Computed values

Crystal; Space group; Method; Result
C13H6S12; P-1; r²SCAN+rVV10; "nearest-neighbour C–H distance 1.09 Å; shortest C–C distance 1.35 Å; nearest-neighbour C–S distance 1.73 Å"
Sr2In2Ge3; C2/m; r²SCAN; "shortest Ge–Ge distance 2.43 Å; nearest-neighbour In–Ge distance 2.72 Å; nearest-neighbour Sr–Ge distance 3.17 Å"
Rh1 Ru1 Si2 Sr2; P-4m2; r²SCAN; "nearest-neighbour Rh–Si distance 2.37 Å; nearest-neighbour Ru–Si distance 2.37 Å; nearest-neighbour Sr–Si distance 3.28 Å"
Cu2 O4 Zn1; I41/a; r²SCAN; "nearest-neighbour Cu–O distance 1.82 Å; nearest-neighbour Zn–O distance 2.13 Å"
La6RuRhIr2; R3; r²SCAN; "nearest-neighbour La–Ru distance 2.83 Å; nearest-neighbour La–Ir distance 2.88 Å; nearest-neighbour La–Rh distance 2.90 Å"
AcAlMoO6; P312; r²SCAN; "nearest-neighbour Al–O distance 1.90 Å; nearest-neighbour Mo–O distance 1.91 Å; nearest-neighbour Ac–O distance 2.54 Å"
H2 O4 Ra1 Si1; P21/c; r²SCAN; "nearest-neighbour H–O distance 0.96 Å; nearest-neighbour Si–O distance 1.59 Å; nearest-neighbour Ra–O distance 2.79 Å"
Gd3Mg3InGa2; P-62m; r²SCAN; "nearest-neighbour Mg–Ga distance 2.82 Å; nearest-neighbour Mg–In distance 2.93 Å; nearest-neighbour Gd–Ga distance 3.16 Å"
Co1 Hf1 Li4 O6; C2; r²SCAN+U; "nearest-neighbour Co–O distance 1.90 Å; nearest-neighbour Li–O distance 1.96 Å; nearest-neighbour Hf–O distance 2.07 Å"
Ru4 V1 Zr5; P4/mmm; r²SCAN; "nearest-neighbour Zr–Ru distance 2.82 Å; nearest-neighbour Zr–V distance 2.90 Å"
Au1 Mn1 Te4; C2/m; r²SCAN+rVV10; "nearest-neighbour Au–Te distance 2.67 Å; nearest-neighbour Mn–Te distance 2.75 Å"
Ni1 Rh1 Y1; Imma; r²SCAN; "shortest Ni–Ni distance 2.50 Å; nearest-neighbour Ni–Rh distance 2.58 Å; nearest-neighbour Y–Ni distance 2.97 Å"